Calculated properties

Fe3O2F4 (C2) by r²SCAN+U => VB effective density of states at 300 K 1.7e+21 cm^-3, ΔE to next VB (same spin) 0.25 eV, energy distance to the opposite-spin VBM 1.21 eV
TlAg2CrF8 (P2/m, monoclinic) by r²SCAN+U => mean Cr spin magnetic moment including the spin polarization it induces 3 μB